r²SCAN+SOC run on Pd5AgP (space group P4/mmm) (remark: not checked against measurements) finished: total Fermi surface area, summed over both spins = 23.1 Å⁻², average Fermi velocity = 6.41 ×10⁵ m/s, g(E_F), electronic density of states per atom at the Fermi level = 0.379 states/(eV atom)
RPBE run on Cu3Sn (space group P63/mmc) (remark: not checked against measurements) finished: total Fermi surface area, summed over both spins = 29.0 Å⁻², average Fermi velocity = 10.1 ×10⁵ m/s, g(E_F), electronic density of states per atom at the Fermi level = 0.274 states/(eV atom)
DFT-HSE06 run on cubic ZrN (remark: not checked against measurements) finished: total Fermi surface area, summed over both spins = 45.4 Å⁻², average Fermi velocity = 12.2 ×10⁵ m/s, g(E_F), electronic density of states per atom at the Fermi level = 0.287 states/(eV atom)
TASK run on La1 Rh3 Si2 (space group P6/mmm) (remark: not checked against measurements; the lattice has imaginary phonons at 295 K in one or more functionals) finished: total Fermi surface area, summed over both spins = 17.1 Å⁻², average Fermi velocity = 8.79 ×10⁵ m/s, g(E_F), electronic density of states per atom at the Fermi level = 0.217 states/(eV atom)
RPBE run on Zr4Al3 (space group P6/mmm) (remark: not checked against measurements) finished: total Fermi surface area, summed over both spins = 17.8 Å⁻², average Fermi velocity = 4.90 ×10⁵ m/s, g(E_F), electronic density of states per atom at the Fermi level = 0.512 states/(eV atom)
r²SCAN+SOC run on B4 Ti3 (space group Immm) (remark: not checked against measurements) finished: total Fermi surface area, summed over both spins = 21.8 Å⁻², average Fermi velocity = 4.77 ×10⁵ m/s, g(E_F), electronic density of states per atom at the Fermi level = 0.297 states/(eV atom)
DFT-r2SCAN run on YAu2 (space group I4/mmm) (remark: not checked against measurements) finished: total Fermi surface area, summed over both spins = 19.2 Å⁻², average Fermi velocity = 7.81 ×10⁵ m/s, g(E_F), electronic density of states per atom at the Fermi level = 0.347 states/(eV atom)
LAK run on Nb1 Rh1 (space group Pmma) (remark: not checked against measurements; the lattice has imaginary phonons at 295 K in one or more functionals) finished: total Fermi surface area, summed over both spins = 37.1 Å⁻², average Fermi velocity = 5.02 ×10⁵ m/s, g(E_F), electronic density of states per atom at the Fermi level = 0.792 states/(eV atom)
DFT-PBEsol run on hexagonal MgB2 (remark: not checked against measurements) finished: total Fermi surface area, summed over both spins = 34.2 Å⁻², average Fermi velocity = 9.29 ×10⁵ m/s, g(E_F), electronic density of states per atom at the Fermi level = 0.231 states/(eV atom)
TASK run on Ga1 Ni1 Zr1 (space group P-62m) (remark: not checked against measurements; the lattice has imaginary phonons at 295 K in one or more functionals) finished: total Fermi surface area, summed over both spins = 12.1 Å⁻², average Fermi velocity = 4.71 ×10⁵ m/s, g(E_F), electronic density of states per atom at the Fermi level = 0.253 states/(eV atom)
r²SCAN+SOC run on D0a MoNi3, in the setting with a < b (remark: not checked against measurements) finished: total Fermi surface area, summed over both spins = 29.1 Å⁻², average Fermi velocity = 3.17 ×10⁵ m/s, g(E_F), electronic density of states per atom at the Fermi level = 0.784 states/(eV atom)
TASK run on B2 RhZn (remark: not checked against measurements) finished: total Fermi surface area, summed over both spins = 41.7 Å⁻², average Fermi velocity = 8.37 ×10⁵ m/s, g(E_F), electronic density of states per atom at the Fermi level = 0.436 states/(eV atom)
DFT-PBEsol run on LiCu2Si (space group Fm-3m) (remark: not checked against measurements) finished: total Fermi surface area, summed over both spins = 33.9 Å⁻², average Fermi velocity = 10.9 ×10⁵ m/s, g(E_F), electronic density of states per atom at the Fermi level = 0.223 states/(eV atom)
DFT-HSE06 run on L21 Cu2HfAl (remark: not checked against measurements) finished: total Fermi surface area, summed over both spins = 25.7 Å⁻², average Fermi velocity = 9.40 ×10⁵ m/s, g(E_F), electronic density of states per atom at the Fermi level = 0.247 states/(eV atom)
DFT-PBEsol run on CaF2-type NiSi2 (remark: not checked against measurements) finished: total Fermi surface area, summed over both spins = 23.7 Å⁻², average Fermi velocity = 8.04 ×10⁵ m/s, g(E_F), electronic density of states per atom at the Fermi level = 0.289 states/(eV atom)
DFT-PBEsol run on half-Heusler MgPtSb (space group F-43m) (remark: not checked against measurements) finished: total Fermi surface area, summed over both spins = 26.7 Å⁻², average Fermi velocity = 8.81 ×10⁵ m/s, g(E_F), electronic density of states per atom at the Fermi level = 0.420 states/(eV atom)